Calculated properties

formula	system	functional	remark	result
elemental silicon	defect pair of a substitutional bismuth dopant and interstitial chlorine, charge 0, atom: Si with 1 Cl at 2.09 Å and 3 Si at 2.31 to 2.34 Å, 2.1 Å from the defect	HSE06 ΔSCF on r2SCAN geometries	such values missed their lab check; one k-point can split like atoms by about 0.3 eV; the frozen core may make Si's shifts 10 to 20% too large	EB(Si 2p) − EB(Si 2p, perfect crystal) 0.40 eV
amorphous SiO2 surface bearing 4.1 OH groups per nm²	reaction O-[C3H9Si]* + Mo(NtBu)2(NMe2)2 → O-Mo(NtBu)2(NMe2)* + [C3H9Si]NMe2 (Mo(NtBu)2(NMe2)2 = bis(tert-butylimido)bis(dimethylamido)molybdenum) at a full inhibitor layer of (dimethylamino)trimethylsilane (bound by SiMe3(NMe2) + H* → SiC3H9* + C2H7N; 2.8 per nm²), 1.45 nm² cell	rev-vdW-DF2//r2SCAN+rVV10	not checked against measurements; from a constrained structure, not a true saddle; one patch of a glass that a learned potential made; the slab has a lower form	transition-state energy relative to the separated reactants 1.96 eV; barrier height measured from the adsorbed state 2.50 eV
Yb-doped layered hexagonal AlN (25% of cation sites, layers held flat)	stress-free, one quasi-random Al36Yb12N48 cell	DFT-r2SCAN	not checked against measurements	a-axis lattice constant 3.443 Å; c-axis length 4.416 Å
clean W(110)	reaction HfCp2Cl2 → HfC10H8Cl* + H* + H* + Cl* (in which further bonds part too; HfCp2Cl2 = dichlorobis(cyclopentadienyl)hafnium), 1.13 nm² cell	optB88-vdW//r2SCAN+rVV10	r2SCAN+rVV10 missed its lab check on barriers; other bonds change too; the adsorbed molecule has a nearly broken bond; the saddle covers only part of the step; the saddle may be that of another motion	barrier height measured from the adsorbed state 0.05 eV